{"compound": "wurtzite gallium(III) nitride", "system": "aluminum–magnesium complex (Al(Ga)–Mg(Ga)), charge 0, spin 1/2, about C1 symmetry, nucleus: Ga with 4 N at 1.91 to 1.96 Å, 1.91 Å from the atom with the most spin, the higher in isotropic coupling's size of 2 such", "method": "r²SCAN on HSE06 geometries", "remark": "may not be the lowest state of this charge; not fully relaxed; the cell is far too small for this state", "CQ(⁶⁹Ga) [MHz]": -9.86, "atomic spin population (Voronoi partitioning) [electrons]": -0.001}
{"compound": "β-Ga2O3", "space_group": "C2/m", "system": "F on O's site next to Ti on Ga's site, charge +1, spin 1/2, on the O site with 3 Ga at a mean 1.91 Å and the Ga site with 6 O at a mean 2.00 Å, about C1 symmetry, nucleus: Ga with 4 O at 1.83 to 1.86 Å, 3.34 Å from the atom with the most spin", "method": "r²SCAN on HSE06 geometries", "remark": "the sign means little, as η is near 1", "CQ(⁶⁹Ga) [MHz]": 15.4}